{"compound": "AgAu2RhSc4(10-10) slab", "space_group": "#166", "system": "thickness t = 6.8 Å", "method": "PBEsol", "workfunction [eV]": 3.50}
{"compound": "AlMn(110) slab", "space_group": "#221", "system": "thickness t = 10.3 Å", "method": "HSE06", "workfunction [eV]": 4.31}
{"compound": "GaIn3Mg4(110) slab", "space_group": "#123", "system": "thickness t = 11.3 Å", "method": "HSE06", "workfunction [eV]": 3.99}
{"compound": "ZrScSi(100) slab", "space_group": "#129", "system": "thickness t = 8.0 Å", "method": "HSE06", "workfunction [eV]": 3.36}